DFT results

Compound, Space group, Case, Method, "Anisotropic Migdal–Eliashberg critical temperature Tc (r²SCAN, SOC-corrected where applicable) [K]"
Mg₃Ni₂Ti, "Fd3̄m, #227", -, anisotropic Eliashberg theory in r2SCAN, 0.0
Y2Ni, Pnma, spin-orbit: if heavy, anisotropic Eliashberg theory in r2SCAN, 2.0
rocksalt lanthanum monoxide, -, -, anisotropic Eliashberg theory in r2SCAN, 12.6
Ga₃GePd₄, "R3, #146", -, anisotropic Eliashberg theory in r2SCAN, 0.0